Simulation summary

- gaseous ZrCl3(NHEt): PBE0-D3(BJ) dipole moment 3.46 D, E(HOMO) -7.80 eV, computed HOMO–LUMO gap 5.74 eV, zero-point vibrational energy (ZPVE) 224.6 kJ/mol, standard molar entropy S°_m(298 K) 451 J/(mol K), harmonic frequency of the strongest IR band 417 1/cm
- gaseous [GeBr2]2: PBE0-D3(BJ) dipole moment 1.31 D, E(HOMO) -7.56 eV, computed HOMO–LUMO gap 5.30 eV, zero-point vibrational energy (ZPVE) 10.2 kJ/mol, standard molar entropy S°_m(298 K) 464 J/(mol K), harmonic frequency of the strongest IR band 187 1/cm
- gaseous SnOI, name: iodooxotin: ωB97M-V without VV10//ωB97X-D3(BJ) dipole moment 2.99 D
- an isolated pair of neutral Br and Rh atoms, lowest electronic state found, positive if the Rh end is positive: scalar-relativistic r2SCAN electric dipole moment at an internuclear distance of 0.9 Å 0.46 D, electric dipole moment at an internuclear distance of 1 Å 1.10 D, electric dipole moment at an internuclear distance of 1.1 Å -0.02 D, electric dipole moment at an internuclear distance of 1.2 Å -0.07 D, electric dipole moment at an internuclear distance of 1.3 Å 0.42 D, electric dipole moment at an internuclear distance of 1.4 Å 0.71 D
- He + Ta system (two neutral atoms in free space), lowest electronic state found, positive if the Ta end is positive: scalar-relativistic r2SCAN electric dipole moment at an internuclear distance of 1.4 Å -0.57 D, electric dipole moment at an internuclear distance of 1.5 Å -0.86 D, electric dipole moment at an internuclear distance of 1.6 Å -0.29 D, electric dipole moment at an internuclear distance of 1.8 Å -0.51 D, electric dipole moment at an internuclear distance of 2 Å -1.39 D, electric dipole moment at an internuclear distance of 2.2 Å -1.26 D
- gaseous SiCl4(CO): PBE0-D3(BJ) dipole moment 0.19 D, E(HOMO) -9.51 eV, computed HOMO–LUMO gap 8.66 eV, zero-point vibrational energy (ZPVE) 33.8 kJ/mol, standard molar entropy S°_m(298 K) 447 J/(mol K), harmonic frequency of the strongest IR band 618 1/cm
- gaseous AlCl(OMe), name: chloro(methoxo)aluminium: ωB97M-V without VV10//ωB97X-D3(BJ) dipole moment 1.00 D
- F + In system (two neutral atoms in free space), lowest electronic state found, positive if the In end is positive: scalar-relativistic r2SCAN electric dipole moment at an internuclear distance of 0.2 Å -2.24 D, electric dipole moment at an internuclear distance of 0.25 Å -2.79 D, electric dipole moment at an internuclear distance of 0.3 Å -3.05 D, electric dipole moment at an internuclear distance of 0.35 Å -3.50 D, electric dipole moment at an internuclear distance of 0.4 Å -3.41 D, electric dipole moment at an internuclear distance of 0.45 Å -1.93 D
- gaseous [InMe2Et]2: PBE0-D3(BJ) dipole moment 0.01 D, E(HOMO) -6.72 eV, computed HOMO–LUMO gap 6.24 eV, zero-point vibrational energy (ZPVE) 711.6 kJ/mol, standard molar entropy S°_m(298 K) 625 J/(mol K), harmonic frequency of the strongest IR band 569 1/cm
- gaseous HfCl2(OH)2: PBE0-D3(BJ) dipole moment 3.87 D, E(HOMO) -8.97 eV, computed HOMO–LUMO gap 8.23 eV, zero-point vibrational energy (ZPVE) 70.1 kJ/mol, standard molar entropy S°_m(298 K) 401 J/(mol K), harmonic frequency of the strongest IR band 4028 1/cm
- gaseous Ir(cod)(C5H5), from the crystal with space group P21/c, 4 formula units per primitive cell, hypothetical packing copied from the Co analogue: rev-vdW-DF2 dipole moment 0.74 D, mean distance between bonded iridium and carbon atoms 2.202 Å
- gaseous Cu(acac)(NH3), name: (acetylacetonato)(ammine)copper: ωB97M-V without VV10//ωB97X-D3(BJ) dipole moment 3.90 D
- gaseous ZrCpCl3, name: trichloro(cyclopentadienyl)zirconium: ωB97M-V without VV10//ωB97X-D3(BJ) dipole moment 4.26 D
- gaseous SnFBr, name: bromofluorotin: ωB97M-V without VV10//ωB97X-D3(BJ) dipole moment 3.36 D
- Kr + In system (two neutral atoms in free space), lowest electronic state found, positive if the In end is positive: scalar-relativistic r2SCAN electric dipole moment at an internuclear distance of 0.7 Å -4.21 D, electric dipole moment at an internuclear distance of 0.8 Å -3.96 D, electric dipole moment at an internuclear distance of 0.9 Å -3.65 D, electric dipole moment at an internuclear distance of 1 Å -3.76 D, electric dipole moment at an internuclear distance of 1.1 Å -4.05 D, electric dipole moment at an internuclear distance of 1.2 Å -4.39 D
- Cl + Sn system (two neutral atoms in free space), lowest electronic state found, positive if the Sn end is positive: scalar-relativistic r2SCAN electric dipole moment at an internuclear distance of 0.6 Å -2.37 D, electric dipole moment at an internuclear distance of 0.7 Å 0.07 D, electric dipole moment at an internuclear distance of 0.8 Å 0.28 D, electric dipole moment at an internuclear distance of 0.9 Å -0.27 D, electric dipole moment at an internuclear distance of 1 Å -0.99 D, electric dipole moment at an internuclear distance of 1.1 Å -1.65 D